Computed values

r2SCAN+rVV10 shifted to the HSE06 gap run on AgBr4Na2Rb in Cmcm, no. 63 finished: refractive index at 589 nm (along a) = 1.79, refractive index at 589 nm (along b) = 1.78, refractive index at 589 nm (along c) = 1.77
HSE06 run on LiTl2VO4 in Cmc21 finished: calculated least direct gap = 4.41 eV, calculated band gap with spin-orbit coupling = 4.05 eV, calculated least direct gap with spin-orbit coupling = 4.19 eV